Computed values

YInTeO6 [P-31c], at 300 K by r2SCAN => frequency ω at which the normalized cumulative κ$_{L}$ reaches 50% 61 1/cm, frequency ω at which the normalized cumulative κ$_{L}$ reaches 90% 157 1/cm